First-principles data

r2SCAN+rVV10 predicts that Tl3Ce2CrSe6 (space group C2/m) has a minimum chromium–selenium bond distance d_min of 2.62 angstrom, a minimum cerium–selenium bond distance d_min of 2.94 angstrom and a minimum thallium–selenium bond distance d_min of 3.24 angstrom. r2SCAN+U gives Ac2ScVO6 (space group P21/c) a minimum vanadium–oxygen bond distance d_min of 2.00 angstrom, a minimum scandium–oxygen bond distance d_min of 2.08 angstrom and a minimum actinium–oxygen bond distance d_min of 2.52 angstrom. DFT-r2SCAN gives Ba3SrY2Sb2O12 (space group R3) a minimum antimony–oxygen bond distance d_min of 1.99 angstrom, a minimum yttrium–oxygen bond distance d_min of 2.22 angstrom, a minimum strontium–oxygen bond distance d_min of 2.66 angstrom and a minimum barium–oxygen bond distance d_min of 2.76 angstrom. DFT-r2SCAN gives SrAg6Si2 (space group P4/mmm) a shortest Si–Si bond length of 2.37 angstrom, a minimum silver–silicon bond distance d_min of 2.59 angstrom, a shortest Ag–Ag bond length of 2.87 angstrom and a minimum strontium–silicon bond distance d_min of 3.35 angstrom. r2SCAN+rVV10 gives Tl3La2USe6 (space group C2/m) a minimum uranium–selenium bond distance d_min of 2.95 angstrom, a minimum lanthanum–selenium bond distance d_min of 3.01 angstrom and a minimum thallium–selenium bond distance d_min of 3.31 angstrom. DFT-r2SCAN gives Ni6Ir2Ga (space group P-1) a minimum nickel–gallium bond distance d_min of 2.45 angstrom, a shortest Ni–Ni bond length of 2.47 angstrom, a minimum nickel–iridium bond distance d_min of 2.51 angstrom and a minimum iridium–gallium bond distance d_min of 2.56 angstrom. r2SCAN+rVV10 predicts that LuGeTe3 (space group P-31m) has a shortest Ge–Ge bond length of 2.40 angstrom, a minimum germanium–tellurium bond distance d_min of 2.59 angstrom and a minimum lutetium–tellurium bond distance d_min of 3.05 angstrom. DFT-r2SCAN gives Sr2CaAlO4F (space group Fmmm) a minimum aluminum–oxygen bond distance d_min of 1.76 angstrom, a minimum calcium–oxygen bond distance d_min of 2.33 angstrom, a minimum strontium–oxygen bond distance d_min of 2.43 angstrom and a minimum strontium–fluorine bond distance d_min of 2.44 angstrom. r2SCAN+rVV10 predicts that C17H15BrO2S (space group P-1) has a minimum carbon–hydrogen bond distance d_min of 1.08 angstrom, a minimum carbon–oxygen bond distance d_min of 1.36 angstrom, a shortest C–C bond length of 1.38 angstrom, a minimum oxygen–sulfur bond distance d_min of 1.49 angstrom and a minimum carbon–bromine bond distance d_min of 1.91 angstrom. DFT-r2SCAN predicts that Ra3Pb(SO4)4 (space group Pm) has a minimum sulfur–oxygen bond distance d_min of 1.46 angstrom, a minimum lead–oxygen bond distance d_min of 2.70 angstrom and a minimum radium–oxygen bond distance d_min of 2.77 angstrom. DFT-r2SCAN predicts that EuThGe2O7 (space group C2) has a minimum germanium–oxygen bond distance d_min of 1.74 angstrom, a minimum thorium–oxygen bond distance d_min of 2.30 angstrom and a minimum europium–oxygen bond distance d_min of 2.45 angstrom. DFT-r2SCAN predicts that Y3TiPd12 (space group P4/mmm) has a shortest Pd–Pd bond length of 2.72 angstrom, a minimum titanium–palladium bond distance d_min of 2.72 angstrom and a minimum yttrium–palladium bond distance d_min of 2.86 angstrom. DFT-r2SCAN predicts that Y3Mg2CrS8 (space group R-3m) has a minimum magnesium–sulfur bond distance d_min of 2.41 angstrom, a minimum chromium–sulfur bond distance d_min of 2.52 angstrom and a minimum yttrium–sulfur bond distance d_min of 2.68 angstrom. DFT-r2SCAN predicts that CaRuPd2Ga4 (space group R-3m) has a minimum palladium–gallium bond distance d_min of 2.55 angstrom, a minimum ruthenium–gallium bond distance d_min of 2.58 angstrom and a minimum calcium–gallium bond distance d_min of 3.09 angstrom. DFT-r2SCAN gives Li2Nb3Cl9 (space group C2/m) a minimum lithium–chlorine bond distance d_min of 2.35 angstrom and a minimum niobium–chlorine bond distance d_min of 2.44 angstrom. DFT-r2SCAN gives Mg8Pd2Ag (space group Cm) a minimum magnesium–palladium bond distance d_min of 2.67 angstrom and a minimum magnesium–silver bond distance d_min of 2.77 angstrom. DFT-r2SCAN gives SrPdGa4 (space group Cmcm) a minimum palladium–gallium bond distance d_min of 2.46 angstrom, a shortest Ga–Ga bond length of 2.63 angstrom and a minimum strontium–gallium bond distance d_min of 3.03 angstrom. DFT-r2SCAN predicts that BaAlSn (space group Pnma) has a minimum aluminum–tin bond distance d_min of 2.77 angstrom and a minimum barium–tin bond distance d_min of 3.55 angstrom. r2SCAN+rVV10 gives Tl3Ce3HfS8 (space group R-3m) a minimum hafnium–sulfur bond distance d_min of 2.58 angstrom, a minimum cerium–sulfur bond distance d_min of 2.82 angstrom and a minimum thallium–sulfur bond distance d_min of 3.20 angstrom. r2SCAN+rVV10 predicts that Na2CeAcS4 (space group P2/m) has a minimum cerium–sulfur bond distance d_min of 2.87 angstrom, a minimum sodium–sulfur bond distance d_min of 2.95 angstrom and a minimum actinium–sulfur bond distance d_min of 2.96 angstrom. DFT-r2SCAN gives K3CuMg2F9 (space group C2/m) a minimum copper–fluorine bond distance d_min of 1.90 angstrom, a minimum magnesium–fluorine bond distance d_min of 1.96 angstrom and a minimum potassium–fluorine bond distance d_min of 2.77 angstrom. DFT-r2SCAN predicts that ScCoRhGa (space group F-43m) has a minimum cobalt–gallium bond distance d_min of 2.64 angstrom, a minimum scandium–cobalt bond distance d_min of 2.64 angstrom and a minimum scandium–rhodium bond distance d_min of 2.64 angstrom. r2SCAN+rVV10 gives C14H14O3S (space group P-1) a minimum carbon–hydrogen bond distance d_min of 1.08 angstrom, a minimum carbon–oxygen bond distance d_min of 1.23 angstrom, a shortest C–C bond length of 1.36 angstrom and a minimum oxygen–sulfur bond distance d_min of 1.45 angstrom. DFT-r2SCAN predicts that VW2Mo (space group Fm-3m) has a minimum vanadium–tungsten bond distance d_min of 2.70 angstrom and a minimum tungsten–molybdenum bond distance d_min of 2.70 angstrom. DFT-r2SCAN predicts that Nb2Co3Ir3 (space group Pmmm) has a minimum cobalt–iridium bond distance d_min of 2.61 angstrom and a minimum niobium–cobalt bond distance d_min of 2.61 angstrom. r2SCAN+rVV10 gives C8H24N7Ta (space group C2/m) a minimum carbon–hydrogen bond distance d_min of 1.09 angstrom, a shortest N–N bond length of 1.17 angstrom, a minimum carbon–nitrogen bond distance d_min of 1.44 angstrom and a minimum tantalum–nitrogen bond distance d_min of 1.99 angstrom. DFT-r2SCAN gives La12Co7Al (space group R-3) a minimum lanthanum–cobalt bond distance d_min of 2.33 angstrom and a minimum cobalt–aluminum bond distance d_min of 2.43 angstrom. DFT-r2SCAN gives Ti2FeIrSb2 (space group R3m) a minimum iron–antimony bond distance d_min of 2.54 angstrom, a minimum titanium–iron bond distance d_min of 2.60 angstrom and a minimum titanium–iridium bond distance d_min of 2.62 angstrom. r2SCAN+rVV10 gives C13H17FO3S (space group P21) a minimum carbon–hydrogen bond distance d_min of 1.08 angstrom, a shortest C–C bond length of 1.39 angstrom, a minimum carbon–fluorine bond distance d_min of 1.41 angstrom, a minimum oxygen–sulfur bond distance d_min of 1.44 angstrom and a minimum carbon–oxygen bond distance d_min of 1.47 angstrom. r2SCAN+rVV10 gives Tl2HfI2Cl4 (space group C2/m) a minimum hafnium–chlorine bond distance d_min of 2.43 angstrom, a minimum hafnium–iodine bond distance d_min of 2.87 angstrom and a minimum thallium–chlorine bond distance d_min of 3.34 angstrom. r2SCAN+rVV10 predicts that Pb2HfS4 (space group Pbam) has a minimum hafnium–sulfur bond distance d_min of 2.53 angstrom and a minimum lead–sulfur bond distance d_min of 2.80 angstrom. r2SCAN+rVV10 predicts that C29H32N4O4 (space group I-4) has a minimum hydrogen–nitrogen bond distance d_min of 1.01 angstrom, a minimum carbon–hydrogen bond distance d_min of 1.08 angstrom, a minimum carbon–oxygen bond distance d_min of 1.37 angstrom, a shortest C–C bond length of 1.38 angstrom and a minimum carbon–nitrogen bond distance d_min of 1.39 angstrom.